calcium fluoride (111) (Fm-3m) covered by silver(111) (Fm-3m) by r2SCAN+rVV10 (remark: this method failed a lab check: work of separation) → work of separation 0.413 J/m²
Fm-3m RbF(100) on Immm RbO(001) by r2SCAN+rVV10 → work of separation 0.207 J/m², shortest distance across 2.76 Å, interface dipole -0.589 eV
I41/amd Mo2N(001) on Pm-3m BaSnO3(100) by r2SCAN+rVV10 (remark: this method failed a lab check: work of separation) → work of separation 3.24 J/m²
Ga<sub>2</sub>AsP(001) (P-4m2) [zincblende (100)] covered by cadmium fluoride (110) (Fm-3m), lattice match 4 by r2SCAN+rVV10 → work of separation 1.38 J/m², shortest distance across 1.89 Å, interface dipole -0.581 eV
zirconium nitride (100) (Fm-3m) covered by La<sub>10</sub>Si<sub>8</sub>O<sub>3</sub>(10-10) (P6/mmm) by r2SCAN+rVV10 → work of separation 1.61 J/m², shortest distance across 1.97 Å, contact potential 0.868 eV
lead telluride (100) (Fm-3m) covered by magnesium oxide (100) (Fm-3m) by r2SCAN+rVV10 → work of separation 0.406 J/m², shortest distance across 3.27 Å, interface dipole -0.431 eV
ZnPdF<sub>6</sub>(11-20) (R-3) covered by magnesium fluoride (101) (P4<sub>2</sub>/mnm) by r2SCAN+rVV10 → work of separation 0.664 J/m², shortest distance across 1.95 Å, interface dipole -0.631 eV
magnesium oxide (100) (Fm-3m) covered by aluminum nitride (10-10) (P6<sub>3</sub>mc), lattice match 2 by r2SCAN+rVV10 → work of separation 1.37 J/m², shortest distance across 1.87 Å, interface dipole 1.88 eV